Computed values

Task: estimate the transition-state theory on rev-vdW-DF2//r²SCAN+rVV10 result for the reaction Mo(C6H6)2 → Mo(C6H6)* + C6H6 on amorphous SiO2 with 4.1 OH per nm² (1.45 nm² cell, gas at 10 Pa) (remark: this method missed its lab check on sticking probabilities; a lower path may exist; a structure isn't fully relaxed; one patch of a glass that a learned potential made; the adsorbed product is no minimum; the products lie above the transition state; the slab has a lower form; with estimated vibrations).
Answer: log10 of the net rate per site in s⁻¹ at 150 °C, for this reaction in the absence of competing ones -23.8, log10 of the net rate per site in s⁻¹ at 250 °C, for this reaction in the absence of competing ones -18.7, log10 of the net rate per site in s⁻¹ at 350 °C, for this reaction in the absence of competing ones -15.2 and log10 of the net rate per site in s⁻¹ at 450 °C, for this reaction in the absence of competing ones -12.7

Q: What does transition-state theory on r²SCAN+rVV10 give for the reaction Ru(tmm)(CO)3 → Ru(tmm)(CO)3* (between the inhibitors; Ru(tmm)(CO)3 = tricarbonyl(trimethylenemethane)ruthenium) at a full inhibitor layer of (dimethylamino)trimethylsilane (bound by SiMe3(NMe2) → SiC5H14N* + ½ H2; 1.9 per nm²) on bare ruthenium(0001) (A = 1.57 nm², P = 10 Pa) (remark: not checked against measurements; from a constrained structure, not a true saddle; the inhibitors move aside, over an unknown barrier; the top may be a constrained point on the way into the layer; with estimated vibrations)?
A: The log10 of the net rate per site in s⁻¹ at 150 °C, for this reaction in the absence of competing ones is -12.5, the log10 of the net rate per site in s⁻¹ at 250 °C, for this reaction in the absence of competing ones is -10.4 and the log10 of the net rate per site in s⁻¹ at 350 °C, for this reaction in the absence of competing ones is -9.0.

Task: estimate the transition-state theory on r²SCAN+rVV10 result for the reaction NH2* + CF3C2H4SH → C3H4F3S* + NH3 on NH₂/NH-terminated amorphous Si₃N₄ (4.3 NH₂/nm², 4.3 NH/nm²) (A = 1.16 nm², P = 10 Pa) (remark: this method missed its lab check on sticking probabilities; its edge-sharing tetrahedra may be unusually reactive; one patch of a glass that a learned potential made; the slab has a lower form).
Answer: log10 of the net rate per site in s⁻¹ at 150 °C, for this reaction in the absence of competing ones -5.2, log10 of the net rate per site in s⁻¹ at 250 °C, for this reaction in the absence of competing ones -4.6, log10 of the net rate per site in s⁻¹ at 350 °C, for this reaction in the absence of competing ones -4.1 and log10 of the net rate per site in s⁻¹ at 450 °C, for this reaction in the absence of competing ones -3.8

Q: What does transition-state theory on rev-vdW-DF2//r²SCAN+rVV10 give for the reaction SiH2(NEt2)2 → C8H21N2Si* + H* (by C-H scission; SiH2(NEt2)2 = bis(diethylamino)silane) on bare Mo(110) (1.12 nm² cell, gas at 10 Pa) (remark: this method missed its lab check on sticking probabilities; crowded by its periodic images; with estimated vibrations)?
A: The log10 of the net rate per site in s⁻¹ at 150 °C, for this reaction in the absence of competing ones is 4.3, the log10 of the net rate per site in s⁻¹ at 250 °C, for this reaction in the absence of competing ones is 4.2, the log10 of the net rate per site in s⁻¹ at 350 °C, for this reaction in the absence of competing ones is 4.2 and the log10 of the net rate per site in s⁻¹ at 450 °C, for this reaction in the absence of competing ones is 4.2.

Task: estimate the transition-state theory on rev-vdW-DF2//r²SCAN+rVV10 result for the reaction OH* + BuSH → SBu* + H2O (BuSH = butanethiol) on hydroxylated m-ZrO₂(-111), bridging OH coverage 4.5 nm⁻² (A = 1.33 nm², P = 10 Pa) (remark: this method missed its lab check on sticking probabilities; includes a rearrangement of the surface; no saddle was found).
Answer: log10 of the net rate per site in s⁻¹ at 150 °C, for this reaction in the absence of competing ones 3.3, log10 of the net rate per site in s⁻¹ at 250 °C, for this reaction in the absence of competing ones 3.1, log10 of the net rate per site in s⁻¹ at 350 °C, for this reaction in the absence of competing ones 3.1 and log10 of the net rate per site in s⁻¹ at 450 °C, for this reaction in the absence of competing ones 3.0

Task: estimate the transition-state theory on optB88-vdW//r²SCAN+rVV10 result for the reaction O-H* + Hf(MeCp)2Me2 → O-Hf(MeCp)Me2* + MeCpH (Hf(MeCp)2Me2 = dimethylbis(methylcyclopentadienyl)hafnium) at a full inhibitor layer of (dimethylamino)trimethylsilane (bound by SiMe3(NMe2) + H* → SiC3H9* + C2H7N; 2.5 per nm²) on a-HfO₂ with a surface OH coverage of 6.7 per nm² (A = 1.19 nm², P = 10 Pa) (remark: not checked against measurements; from a constrained structure, not a true saddle; one patch of a glass that a learned potential made; the final products' energy is unknown; with estimated vibrations).
Answer: log10 of the net rate per site in s⁻¹ at 150 °C, for this reaction in the absence of competing ones -35.9, log10 of the net rate per site in s⁻¹ at 250 °C, for this reaction in the absence of competing ones -29.6 and log10 of the net rate per site in s⁻¹ at 350 °C, for this reaction in the absence of competing ones -25.3

Task: estimate the transition-state theory on rev-vdW-DF2//r²SCAN+rVV10 result for the reaction Mo(CO)6 → Mo(CO)5* + CO at a full inhibitor layer of benzenethiol (bound by PhSH + OH* → C6H5S* + H2O; 2.7 per nm²), less one molecule per cell, on a-Al₂O₃ with a surface OH coverage of 7.2 per nm² (A = 1.11 nm², P = 10 Pa) (remark: not checked against measurements; one patch of a glass that a learned potential made; the slab has a lower form; with estimated vibrations).
Answer: log10 of the net rate per site in s⁻¹ at 150 °C, for this reaction in the absence of competing ones -13.6, log10 of the net rate per site in s⁻¹ at 250 °C, for this reaction in the absence of competing ones -11.1 and log10 of the net rate per site in s⁻¹ at 350 °C, for this reaction in the absence of competing ones -9.4

Task: estimate the transition-state theory on r²SCAN+rVV10 result for the reaction [I]* + MoCl5 → Cl* + [I]MoCl4* at a full inhibitor layer of iodoethane (bound by EtI → C2H4* + I* + ½ H2; 2.7 per nm²) on bare tungsten(110) (A = 1.48 nm², P = 10 Pa) (remark: not checked against measurements; the adsorbed precursor is ionized, so this holds only at about one per cell; the product can fall back, so it assumes a further step that takes 1 s; with estimated vibrations).
Answer: log10 of the net rate per site in s⁻¹ at 250 °C, for this reaction in the absence of competing ones -4.8, log10 of the net rate per site in s⁻¹ at 400 °C, for this reaction in the absence of competing ones -4.8 and log10 of the net rate per site in s⁻¹ at 550 °C, for this reaction in the absence of competing ones -6.6

Task: estimate the transition-state theory on optB88-vdW//r²SCAN+rVV10 result for the reaction MoO2Br2 → MoO2Br* + Br* on bare copper(111) (A = 0.88 nm², P = 10 Pa) (remark: r2SCAN+rVV10 missed its lab check on sticking probabilities; a structure isn't fully relaxed; an unconfirmed saddle; the product can fall back, so it assumes a further step that takes 1 s; with estimated vibrations).
Answer: log10 of the net rate per site in s⁻¹ at 150 °C, for this reaction in the absence of competing ones 4.0, log10 of the net rate per site in s⁻¹ at 250 °C, for this reaction in the absence of competing ones 1.2, log10 of the net rate per site in s⁻¹ at 350 °C, for this reaction in the absence of competing ones -1.1 and log10 of the net rate per site in s⁻¹ at 450 °C, for this reaction in the absence of competing ones -2.7

Q: What does transition-state theory on HSE06-D3(BJ)//r²SCAN+rVV10 give for the reaction C4H12NSi* + H2O → C4H13NOSi + H* at a full inhibitor layer of bis(dimethylamino)dimethylsilane (bound by SiMe2(NMe2)2 + H* → SiC4H12N* + C2H7N; 3.1 per nm²) on a-Ta₂O₅ with a surface OH coverage of 4.7 per nm² (A = 1.27 nm², P = 10 Pa) (remark: r2SCAN+rVV10 missed its lab check on layers' densities and losses; a higher saddle may lie on the way; one patch of a glass that a learned potential made; the loss may only thin the layer; the slab has a lower form; with estimated vibrations)?
A: The log10 of the net rate per site in s⁻¹ at 150 °C, for this reaction in the absence of competing ones is -13.2, the log10 of the net rate per site in s⁻¹ at 250 °C, for this reaction in the absence of competing ones is -10.7, the log10 of the net rate per site in s⁻¹ at 350 °C, for this reaction in the absence of competing ones is -8.9 and the log10 of the net rate per site in s⁻¹ at 450 °C, for this reaction in the absence of competing ones is -7.7.

Task: estimate the transition-state theory on r²SCAN+rVV10 result for the reaction HfCl4 → HfCl3* + Cl* on clean (100) surface of TiN (A = 1.16 nm², P = 10 Pa) (remark: this method missed its lab check on sticking probabilities; the product can fall back, so it assumes a further step that takes 1 s).
Answer: log10 of the net rate per site in s⁻¹ at 150 °C, for this reaction in the absence of competing ones -16.9, log10 of the net rate per site in s⁻¹ at 250 °C, for this reaction in the absence of competing ones -13.4, log10 of the net rate per site in s⁻¹ at 350 °C, for this reaction in the absence of competing ones -11.0 and log10 of the net rate per site in s⁻¹ at 450 °C, for this reaction in the absence of competing ones -9.3